First-principles data

Formula, Space group, System, observed, Functional, Calculated band gap Eg [eV]
SnGe3S2Se2, Pm, -2.4% uniaxial strain along [010], -, rev-vdW-DF2, 0.73
GeSi2N4, Pm, +1.5% uniaxial strain along [010], -, GFN1-xTB (tight binding), 3.94
W, "Fm-3m, cubic", -, "W (phase not stated): band gap = 0 eV (a metal, no gap)", revPBE, 0.00
cesium gold oxide CsAu3O2, "P-3m1, trigonal", ε_biax = -2.25% in the (10-10) plane, -, HSE06@PBE, 2.74